| crystal | space group | case | functional | remark | result |
|---|---|---|---|---|---|
| trigonal Hf₂ZrSe₃Te₃ | P3m1 | Cl_{Te} (site 1 of 3), Cl doping level: 8.33% | r2SCAN+D3(BJ) | doubtful | DOS near EF (about ±0.4 eV) 0.186 states/eV per atom |
| HfZr3CN3 | R3m | - | DFT (PBEsol) | - | DOS near EF (about ±0.4 eV) 0.289 states/eV per atom |
| Hf₃S₂Se₂Te₂ | - | two-dimensional (2D) nanosheet | DFT (r2SCAN) | - | DOS near EF (about ±0.4 eV) 0.106 states/eV per atom |
| monoclinic Ti₂TaVGe₂Si₆ | C2 | - | DFT (PBEsol) | - | DOS near EF (about ±0.4 eV) 0.327 states/eV per atom; energy relative to the composition-weighted average of TiVGeSi₃ and TiTaGeSi₃ in their C2 forms 0.956 meV atom⁻¹ |
| trigonal Al₃N₂P | P3m1 | neutral V_{N} (site 1 of 4), 36-site supercell | DFT (r2SCAN) | - | DOS near EF (about ±0.4 eV) 0.124 states/eV per atom |
| Mo₂GaC MAX phase | - | neutral Ga_{Mo}, 32-site supercell | DFT (PBEsol) | - | DOS near EF (about ±0.4 eV) 0.576 states/eV per atom |
| TiNbCN | P4/mmm | neutral N-on-C antisite, 32-atom cell | DFT (PBEsol) | - | DOS near EF (about ±0.4 eV) 0.381 states/eV per atom |
| CaF2-type CoSi₂ | - | Ni_{Co}, 1-in-8 replacement | DFT (LDA) | - | DOS near EF (about ±0.4 eV) 0.291 states/eV per atom |
| umangite (Cu₃Se₂) | - | Cl_{Se}, Cl doping level: 25% | DFT (LDA) | - | DOS near EF (about ±0.4 eV) 0.466 states/eV per atom |
| TaNb3AsP3 | Cm | - | DFT (PBE) | - | DOS near EF (about ±0.4 eV) 0.248 states/eV per atom |
| Ga2Al2N2AsP | P2 | - | DFT (PBEsol) | doubtful | DOS near EF (about ±0.4 eV) 0.096 states/eV per atom |
| hexagonal zirconium tungsten nitride (ZrWN₂) | P-6 | - | DFT (r2SCAN) | - | DOS near EF (about ±0.4 eV) 0.151 states/eV per atom |
| LaVGe3 | P63/mmc | - | DFT (PBEsol) | - | DOS near EF (about ±0.4 eV) 0.444 states/eV per atom |
| tetragonal titanium oxide (Ti₄O₅) | I4/m | - | GFN1-xTB (tight binding) | - | DOS near EF (about ±0.4 eV) 1.843 states/eV per atom |
| Fe3Sn | P63/mmc | Al substituting for Sn, 1 in 6 | DFT (PBEsol) | - | DOS near EF (about ±0.4 eV) 0.751 states/eV per atom; spin polarisation in the vicinity of the Fermi level -24.62 %; total magnetic moment per cell 38.77 μ_B; max. atomic spin moment ms 2.193 μ_B |
| tetragonal intermetallic Pd₅Au₃ | I4/mmm | - | DFT (r2SCAN) | doubtful | DOS near EF (about ±0.4 eV) 0.810 states/eV per atom |
| orthorhombic TiVGe₂Si₂ | F222 | - | DFT (r2SCAN) | - | DOS near EF (about ±0.4 eV) 0.363 states/eV per atom |
| C15 LaNi2 | Fd-3m | Pt substituting for Ni, 1 in 16 | DFT (PBE) | - | DOS near EF (about ±0.4 eV) 0.697 states/eV per atom |
| orthorhombic cobalt palladium silicide (CoPd₃Si₈) | Pmmm | - | DFT (LDA) | - | DOS near EF (about ±0.4 eV) 0.267 states/eV per atom |
| Laves phase CsBi2 | Fd-3m | - | rev-vdW-DF2 | doubtful | DOS near EF (about ±0.4 eV) 0.354 states/eV per atom |
| trigonal Si₂CGe | P3m1 | - | DFT (PBE) | doubtful | DOS near EF (about ±0.4 eV) 0.136 states/eV per atom |
| K3ZnHg2Sb3 | R32 | - | PBE+D3(BJ) | - | DOS near EF (about ±0.4 eV) 0.057 states/eV per atom |
| tetragonal rhenium molybdenum oxide (Re₃MoO₁₂) | P4/mmm | neutral Reᵢ, 32-site supercell | r2SCAN+rVV10 | doubtful | DOS near EF (about ±0.4 eV) 0.230 states/eV per atom |
| hexagonal tantalum nitride (TaN) | P-62m | Zr_{Ta} (3-fold site), 1-in-18 replacement | DFT (PBEsol) | - | DOS near EF (about ±0.4 eV) 0.091 states/eV per atom |
| C15 ZrFe2 | Fd-3m | Cu substituting for Fe, 1 in 16 | DFT (PBEsol) | - | DOS near EF (about ±0.4 eV) 0.956 states/eV per atom; spin polarisation in the vicinity of the Fermi level -16.93 %; total magnetic moment per cell 21.11 μ_B; max. atomic spin moment ms 1.775 μ_B |
| rock-salt NbC | - | Si_{C}, Si doping level: 25% | DFT (PBEsol) | - | DOS near EF (about ±0.4 eV) 0.440 states/eV per atom |
| orthorhombic hafnium zirconium titanium nitride (Hf₂ZrTi₂N₅) | Imm2 | - | DFT (PBEsol) | - | DOS near EF (about ±0.4 eV) 0.394 states/eV per atom |
| orthorhombic ytterbium scandium silicide (YbScSi₂) | Amm2 | Ga_{Si} (8-fold site), ε_biaxial = +0.75%, strain plane (100) in the ordered-cell basis, Ga doping level 25% | DFT (r2SCAN) | - | DOS near EF (about ±0.4 eV) 0.560 states/eV per atom |
| monoclinic palladium nickel silicide (PdNi₃Si₄) | Pm | Zn_{Ni} (site 3 of 3), Zn doping level: 16.7% | DFT (r2SCAN) | - | DOS near EF (about ±0.4 eV) 0.319 states/eV per atom |
| tetragonal titanium tungsten tantalum carbide (TiWTaC₃) | I4mm | - | DFT (PBE) | - | DOS near EF (about ±0.4 eV) 0.329 states/eV per atom |
| cubic Ge₇C | P-43m | - | GFN1-xTB (tight binding) | - | DOS near EF (about ±0.4 eV) 0.125 states/eV per atom |
| monoclinic ordered Sn₀.₁Ge₀.₉ | Cm | - | DFT (LDA) | - | DOS near EF (about ±0.4 eV) 0.046 states/eV per atom |